tetragonal Ir7Ag (space group No. 123); HSE06; lowest optical-branch frequency at the BZ center (negative for an imaginary mode): 53.08 cm-1
monoclinic Ca4SOF4 (space group No. 12); PBEsol (remark: without LO-TO splitting); ω_max(Γ): 369 cm-1